DFT results

ordered In₀.₁₂₅Al₀.₈₇₅N (Cm, #8), Cr_In center, an ordered alloy by r²SCAN => m_loc(Cr), q = +1, PAW-sphere projection 1.84 μ_B, m_loc(Cr), q = 0, PAW-sphere projection 2.51 μ_B, m_loc(Cr), q = -1, PAW-sphere projection 3.06 μ_B
lithium–vanadium neutral-atom pair in isolation, lowest electronic state found, spin-unrestricted by scalar-relativistic MP2 (remark: unlike r2SCAN's) => 2M_S at R = 0.25 Å 0.00, 2M_S at R = 0.3 Å 0.00, 2M_S at R = 1.1 Å 0.00, 2M_S at R = 1.2 Å 0.00, 2M_S at R = 1.3 Å 4, 2M_S at R = 1.5 Å 4